First-principles data

Calculations on a vanadium substitutional on Si paired with a C antisite on the Si site in 4H-CSi (4H polytype, charge 0, C1 symmetry, local vibrational mode: the 3rd highest of 6, mostly of atoms other than the defect's C, in a phonon gap) with r²SCAN (remark: its lab check passed, but had no case like this) yield a change in harmonic wavenumber when the defect's carbon-12 atom is replaced by carbon-13 of -2.5 cm^-1.
Calculations on P on Ge's site next to a vacancy of Ge in α-quartz GeO2 (space group P3121) (charge -1, C1 symmetry, local vibrational mode: the highest of 6 found about its light atoms, mainly a stretch of O-P) with r²SCAN (remark: its lab check passed, but had no case like this; further local modes may be missing) yield a Δω_harm (¹⁶O → ¹⁸O at an O site 1.46 Å from the defect P) of -40.5 cm^-1.